Calculated properties

LiSiB₆ [Imma] was studied in r2SCAN+rVV10, where its volume equals 8.9 Å³/atom.

the PbSn₂GeTe₄(010) surface [Cm] was studied in r2SCAN+rVV10, where its surface energy equals 0.44 J/m2.

half-Heusler MnIrSn was studied in r2SCAN, where its shear modulus equals 46 GPa and its Young's modulus equals 124 GPa.

ReRuOsB₆ [Pmn2₁] was studied in r2SCAN, where its calculated band gap equals 0.00 eV.